Within r2SCAN+rVV10 shifted to the HSE06 gap, UCu2Tl2Se4 (space group C2/m) is found to have a long-wavelength index of refraction of 2.88, an ε<sub>inf</sub> of 8.29, a real refractive index (589 nm) of 3.31, a Δn (long-wavelength limit) of 0.156, a double refraction for 589 nm light of 0.308 and an absorption threshold for vertical transitions at α = 1 μm⁻¹ of 2.19 eV.